First-principles data

Calculations on an O-site vacancy paired with an interstitial H atom in HfZrO4 in Pc (polar orthorhombic phase, Hf and Zr in alternate (001) planes, charge -2, at a 3-fold site of O, C1 symmetry) with RPBE at r2SCAN's lattice yield a shortest H–Zr bond length at the defect of 1.982 Å.